r2SCAN run on intermetallic AgAu6Zn4 (I-42m, tetragonal) finished: unscreened Drude plasma energy = 5.45 eV, localized surface plasmon resonance quality factor −ε1/ε2 at 633 nm = 1.6, opaque-surface solar absorptance α_sol = 18 %, visible light transmission (VLT) through a 10 nm film = 25 %, width of the hyperbolic frequency range = 0.00 eV, absorptive part ε2 of the interband dielectric function averaged from 800 to 2500 nm = 85
r2SCAN+rVV10 run on Cs3KIn2Cl6 (cesium potassium indium chloride) (C2/m, monoclinic) finished: atomic volume = 35.9 Å³/atom
r2SCAN run on intermetallic Sr2Pd3CuSn4 (P-4m2, tetragonal) finished: principal EFG component Vzz at the Sr site = 1.61 ×10²¹ V/m², asymmetry parameter of the electric field gradient at Sr = 0.29, absolute value of eQV_zz/h at the strontium nucleus = 11.9 MHz, highest pure quadrupole resonance frequency of strontium = 1.97 MHz, principal EFG component Vzz at the Cu site = 0.58 ×10²¹ V/m², asymmetry parameter of the electric field gradient at Cu = 0.00
HSE06 run on Rb3Tb2YO6 (rubidium terbium yttrium oxide) (C2/m, monoclinic) (remark: 4f levels left out) finished: computed smallest direct band-gap energy Eg,dir = 5.15 eV
r2SCAN+U run on NiTi2O5 (nickel titanium oxide) (C2/c, monoclinic) finished: energy above the hull (EAH) = 18 meV atom⁻¹, density = 4.65 g/cm^3
r2SCAN run on intermetallic Mg2Au4ZnSn (R-3m, rhombohedral) finished: minimum Au–Zn interatomic distance = 2.70 Å, minimum Mg–Au interatomic distance = 2.72 Å, minimum Au–Sn interatomic distance = 2.92 Å
r2SCAN+rVV10 shifted to the HSE06 gap run on Pu2H2Br3Cl (P3m1, trigonal) finished: index of refraction at 589 nm for light polarized perpendicular to the c-axis = 2.09, refractive index along the c axis at 589 nm = 1.98
r2SCAN+rVV10 run on NaTl3Ce2S6 (sodium thallium cerium sulfide) (C2/m, monoclinic) finished: formation energy per atom = -1.39 eV per atom